First-principles data

1. unsupported (110) nanosheet comprising 8 cationic layers of m-HfO2 (P21/c), with 3 HCl taken up on each face per 38 Å² cell: r2SCAN+rVV10 (remark: not checked against measurements) average bond length of surface Cl bonded to 1 cation 2.49 Å, average atoms-in-molecules (AIM) charge per surface Cl atom bonded to 1 cation -0.66 e, mean surface M–(μ_2-Cl) bond distance 2.56 Å, mean Bader charge qB of μ_2-Cl at the surface -0.67 e, mean surface M–(μ_3-O) bond distance 2.07 Å, mean Bader charge qB of μ_3-O at the surface -1.29 e